Calculated properties

B3LYP-D4/C-PCM gives the intermediate in the aqueous cleavage of the Si-Si bond of Si(OH)-Si at a corner of a ten-atom cage cut from silicon and capped with H, as on a (111) face (a cluster model of silicon) by OH⁻ (3 further explicit waters, etchant at 1 mol/L, associative path; at this point: adduct) a Si-Si bond distance (bond to the leaving group) of 2.886 Å.
B3LYP-D4/C-PCM gives the first transition state of silicon wet etching by HF2⁻, modelled as aqueous cleavage of the Si-Si bond of the cluster SiH2(SiH3)-SiH3 (2 further explicit waters, etchant at 1 mol/L, associative path; at this point: Si-F forms) a Si-Si bond distance (bond to the leaving group) of 2.340 Å, a magnitude of the imaginary vibrational frequency of 94 cm-1, a bond-forming Si–F distance of 2.261 Å and an angle between the forming bond and the leaving-group bond of 85 °.